rutile TiO2 ((101) film at -2% biaxial strain, space group P21/c, the ideal rutile cell's axes) was studied in LDA (remark: the same calculation in r2SCAN+rVV10 missed its lab check; r2SCAN+rVV10 missed a lab check of how strain shifts anatase's soft mode; undoped rutile TiO2 comes out much too soft), where its frequency of the a-polarised soft phonon equals 131 cm-1, its soft phonon frequency for polarization along b equals 98 cm-1, its soft-mode frequency along the c axis equals 131 cm-1, its soft-mode share of the a-axis lattice permittivity equals 0.77, its relative contribution of the soft mode to the lattice dielectric constant along b equals 0.12 and its soft-mode dielectric strength normalised to the sum over all polar phonons (E ∥ c) equals 0.46.
a SrTiO3–LaScO3 perovskite superlattice with (111) orientation (2 and 2 cation planes in turn, stress-free, space group P1, pseudocubic axes a ≤ b ≤ c) was studied in LDA (remark: the same calculation in r2SCAN+rVV10 missed its lab check; the cell is polar, so this may be a frozen ferroelectric's response; omits the quantum motion that keeps real SrTiO3 non-polar), where its frequency of the a-polarised soft phonon equals 152 cm-1, its soft phonon frequency for polarization along b equals 158 cm-1, its soft-mode frequency along the c axis equals 158 cm-1, its soft-mode share of the a-axis lattice permittivity equals 0.14, its relative contribution of the soft mode to the lattice dielectric constant along b equals 0.15 and its soft-mode dielectric strength normalised to the sum over all polar phonons (E ∥ c) equals 0.16.